DFT results

formula, system, method, remark, result
amorphous InGaZnO4 (a-InGaZnO4), "O atom (bonded to 2 In and 2 Zn; 2.98 Å from the defect) at an O vacancy holding one H (charge -1; as H on metal; the missing O was bonded to 1 In, 1 Ga and 1 Zn; nearest metals In at 1.6 Å, Ga at 1.7 Å, Zn at 2.5 Å, Zn at 2.7 Å and Ga at 3.7 Å)", LAK on r²SCAN geometries, "such values missed their lab check; a learned potential made the glass; metals trap two of the electrons, and in HSE06 such forms are almost never as stable as charge +1; the sign means little, as η is near 1", nuclear quadrupole coupling constant C_Q of ¹⁷O 1.02 MHz
"indium zinc oxide (amorphous, 1 In per 3 Zn)", "O atom (bonded to 2 In and 2 Zn at 1.92 to 2.17 Å), pristine, quenched model 2", r²SCAN with semicore states, such values missed their lab check; a learned potential made the glass, nuclear quadrupole coupling constant C_Q of ¹⁷O -2.07 MHz
"amorphous mixed oxide of indium, gallium and zinc in the atomic proportions 1:3:6", "O atom (bonded to 1 Ga and 2 Zn; 2.88 Å from the defect) at interstitial H (charge -1; as H on metal; nearest metals Ga at 1.6 Å, Ga at 2.3 Å, Zn at 2.6 Å, Zn at 3.1 Å and Zn at 3.3 Å)", r²SCAN, such values missed their lab check; a learned potential made the glass; usually not the lowest form at this charge, nuclear quadrupole coupling constant C_Q of ¹⁷O 5.51 MHz; asymmetry ηQ of the quadrupole coupling tensor 0.28
amorphous In-Ga-Zn oxide (In:Ga:Zn = 1:1:4), "O atom (bonded to 2 In and 1 Ga at 1.82 to 2.19 Å), defect-free, quenched sample 1", HSE06 on r²SCAN geometries, such values missed their lab check; a learned potential made the glass, nuclear quadrupole coupling constant C_Q of ¹⁷O 4.46 MHz
amorphous In2O3 (a-In2O3), "O atom (bonded to 4 In; 2.60 Å from the defect) at an O vacancy holding one H (charge -1; as H on metal; the missing O was bonded to 3 In; nearest metals In at 1.8 Å, In at 1.9 Å, In at 2.2 Å, In at 3.5 Å and In at 3.5 Å)", HSE06 on r²SCAN geometries, "such values missed their lab check; a learned potential made the glass; it may ionize in a larger cell; metals trap two of the electrons, and in HSE06 such forms are almost never as stable as charge +1", nuclear quadrupole coupling constant C_Q of ¹⁷O -3.77 MHz
amorphous In-Ga-Zn oxide (In:Ga:Zn = 10:1:1), "O atom (bonded to 4 In; 2.79 Å from the defect) at interstitial H (charge -1; as H on metal; nearest metals In at 1.8 Å, In at 2.1 Å, In at 2.9 Å, In at 2.9 Å and In at 3.2 Å)", LAK on r²SCAN geometries, such values missed their lab check; a learned potential made the glass; usually not the lowest form at this charge, nuclear quadrupole coupling constant C_Q of ¹⁷O -1.90 MHz
"amorphous mixed oxide of indium, gallium and zinc in the atomic proportions 2:1:1", "O atom (bonded to 2 In and 1 Zn at 2.00 to 2.12 Å), pristine, quenched model 5", r²SCAN, such values missed their lab check; a learned potential made the glass, nuclear quadrupole coupling constant C_Q of ¹⁷O 6.08 MHz; asymmetry ηQ of the quadrupole coupling tensor 0.47
"amorphous mixed oxide of indium, gallium and zinc in the atomic proportions 1:3:2", "O atom (bonded to 1 In and 2 Ga; 3.97 Å from the defect) at interstitial H (charge +1; as a hydroxyl; nearest metals Ga at 2.4 Å, Zn at 2.6 Å, In at 2.6 Å, Ga at 2.7 Å and Zn at 2.9 Å)", LAK on r²SCAN geometries, such values missed their lab check; a learned potential made the glass, nuclear quadrupole coupling constant C_Q of ¹⁷O 4.32 MHz